[PBEsol ΔSCF on r2SCAN+rVV10 geometries] clean Pt(111), Pt atom (in C9H15Pt; bonded to 8 C) of the adsorbed product of the step Pt(MeCp)Me3 → C9H15Pt* + H* (Pt(MeCp)Me3 dissociates at a C-H bond of the ring's methyl), coverage 0.94 per nm² (remark: not checked against measurements; the program warned about the relaxation's electronic state; the product may have lower forms; a charge-transfer final state, so the main line may lie higher; less sure for a transition metal in a compound): core-level Pt 4f7/2 binding-energy shift (relative to Pt bonded to 8 C in gaseous Pt(MeCp)Me3, after adding the adsorbate-free surface's work function) = -0.14 eV